[r2SCAN] Co6NiGe (Fm-3m), (111) surface: E_surf = 1.8 J m⁻²
[r2SCAN] YScMnNiIr (Cc, monoclinic): maximum on-site magnetic moment = 3.70 μ_B, net magnetization = 0.00 T, magnitude of the spin polarisation of the Fermi-level density of states = 0.00 %, energetic preference for ferromagnetism over the lowest-lying alternative ordering = -21 meV per magnetic atom